{"formula": "orthorhombic Ag₂BaSnS₄(010)/orthorhombic Ag₃PSe₄(010)", "xc": "r2SCAN+rVV10 with HSE06 band edges", "valence-band edge of Ag₂BaSnS₄ above that of Ag₃PSe₄ [eV]": 0.42, "conduction-band edge of Ag₂BaSnS₄ above that of Ag₃PSe₄ [eV]": 0.41}
{"formula": "6H-SiC(0001) contacted by IrSn", "xc": "r2SCAN with HSE06 band edges", "remark": "this method failed its lab check", "n-SBH [eV]": 0.63, "p-SBH [eV]": 2.28}
{"formula": "amorphous Ti0.7Ba0.3O1.46N0.16 on GaN", "xc": "r2SCAN with hybrid band edges", "remark": "a learned potential made the glass; this method failed a lab check: barrier for electrons", "conduction band offset (Ti₀.₇Ba₀.₃O₁.₄₆N₀.₁₆ minus GaN) [eV]": 1.176}
{"formula": "trigonal Te(101̄0)/orthorhombic Rh₂O₃(010)", "xc": "r2SCAN+rVV10 with HSE06 band edges", "valence-band edge of Te above that of Rh₂O₃ [eV]": 1.05, "conduction-band edge of Te above that of Rh₂O₃ [eV]": -1.10}